B3LYP-D4/C-PCM predicts that the second transition state in the aqueous oxidation of the Ge-Ge bond of GeH-Ge at a corner of a ten-atom cage cut from germanium and capped with H, as on a (111) face (a cluster model of germanium) by HO2⁻ (3 further explicit waters, etchant at 1 mol/L, multistep oxidation; at this point: Ge-O forms, Ge-Ge breaks, O-O breaks and H transfer) has a Ge-Ge distance (bond to the leaving group) of 2.703 Å, a magnitude of the imaginary frequency of 350 cm-1, a Ge-O distance (forming bond) of 2.540 Å and an angle between the forming bond and the bond to the leaving group of 43 degrees.
B3LYP-D4/C-PCM predicts that the first transition state in the aqueous oxidation of the Ge-Ge bond of Ge(OGeH3)2(GeH3)-GeH3 (a cluster model of germanium under its native oxide) by HO2⁻ (3 further explicit waters, etchant at 1 mol/L, multistep oxidation; at this point: Ge-O forms) (remark: the vibrations don't confirm a saddle) has a Ge-Ge distance (bond to the leaving group) of 2.446 Å, a magnitude of the imaginary frequency of 24 cm-1, a Ge-O distance (forming bond) of 2.867 Å and an angle between the forming bond and the bond to the leaving group of 77 degrees.
B3LYP-D4/C-PCM predicts that the first intermediate in the aqueous cleavage of the Ge-Ge bond of GeH2(GeH3)-GeH3 (a cluster model of germanium) by F⁻ (4 further explicit waters, etchant at 1 mol/L, direct path with no adduct; at this point: with the bond broken and a new group on the center) has a Ge-Ge distance (bond to the leaving group) of 3.578 Å, a Ge-F distance (new bond) of 1.886 Å and an angle between the new bond and the bond to the leaving group of 160 degrees.
B3LYP-D4/C-PCM gives the second transition state in the aqueous cleavage of the Ge-Ge bond of GeH(GeH3)(OH)-GeH3 (a cluster model of germanium) by HF with H3O⁺ (3 further explicit waters, etchant at 1 mol/L, its parts already together, associative path; at this point: Ge-Ge breaks) a Ge-Ge distance (bond to the leaving group) of 3.248 Å and a magnitude of the imaginary frequency of 52 cm-1.
B3LYP-D4/C-PCM predicts that the first transition state in the aqueous cleavage of the Ge-Ge bond of Ge(OGeH3)2(GeH3)-GeH3 (a cluster model of germanium under its native oxide) by HF (3 further explicit waters, etchant at 1 mol/L, associative path; at this point: Ge-F forms and 2 H transfers) has a Ge-Ge distance (bond to the leaving group) of 2.448 Å, a magnitude of the imaginary frequency of 251 cm-1, a Ge-F distance (forming bond) of 2.231 Å and an angle between the forming bond and the bond to the leaving group of 80 degrees.
B3LYP-D4/C-PCM gives the second intermediate in the aqueous cleavage of the Ge-Ge bond of Ge(OH)3-GeH3 (a cluster model of germanium) by OH⁻ with N(CH3)4⁺ (3 further explicit waters, etchant at 1 mol/L, its parts already together, associative path; at this point: with the bond broken and a new group on the center) a Ge-Ge distance (bond to the leaving group) of 3.929 Å.
B3LYP-D4/C-PCM gives the first transition state in the aqueous oxidation of the Ge-Ge bond of Ge(GeH3)(OH)2-GeH3 (a cluster model of germanium) by peracetic acid (3 further explicit waters, etchant at 1 mol/L, multistep oxidation; at this point: Ge-O forms and H transfer) a Ge-Ge distance (bond to the leaving group) of 2.442 Å, a magnitude of the imaginary frequency of 83 cm-1, a Ge-O distance (forming bond) of 2.672 Å and an angle between the forming bond and the bond to the leaving group of 76 degrees.
B3LYP-D4/C-PCM gives the first transition state in the aqueous cleavage of the Ge-Ge bond of GeH(GeH3)2-GeH3 (a cluster model of germanium) by HF with H3O⁺ (3 further explicit waters, etchant at 1 mol/L, its parts already together, dissociative path; at this point: Ge-Ge breaks and 2 H transfers) a Ge-Ge distance (bond to the leaving group) of 2.717 Å and a magnitude of the imaginary frequency of 1122 cm-1.
B3LYP-D4/C-PCM gives the transition state in the aqueous cleavage of the Ge-Ge bond of GeH2(OH)-GeH3 (a cluster model of germanium) by acid hydrolysis with H3O⁺ (3 further explicit waters, etchant at 1 mol/L, direct path with no adduct; at this point: Ge-O forms, Ge-Ge breaks and H transfer) a Ge-Ge distance (bond to the leaving group) of 3.530 Å, a magnitude of the imaginary frequency of 83 cm-1, a Ge-O distance (forming bond) of 1.869 Å and an angle between the forming bond and the bond to the leaving group of 160 degrees.
B3LYP-D4/C-PCM gives the second intermediate in the aqueous cleavage of the Ge-Ge bond of Ge(OH)3-GeH3 (a cluster model of germanium) by HF with H3O⁺ (3 further explicit waters, etchant at 1 mol/L, its parts already together, associative path; at this point: with the bond broken and a new group on the center) a Ge-Ge distance (bond to the leaving group) of 3.926 Å, a Ge-F distance (new bond) of 1.754 Å and an angle between the new bond and the bond to the leaving group of 99 degrees.
B3LYP-D4/C-PCM predicts that the second transition state in the aqueous cleavage of the Ge-Ge bond of Ge(GeH3)(OH)2-GeH3 (a cluster model of germanium) by water (6 further explicit waters, in pure water, direct path with no adduct; at this point: H transfer) has a Ge-Ge distance (bond to the leaving group) of 5.157 Å and a magnitude of the imaginary frequency of 1006 cm-1.